* HfZrS3Se (space group #156), +2.4% biaxial strain in the (0001) plane: PBE+D3(BJ) strain perpendicular to the (0001) plane -1.038 %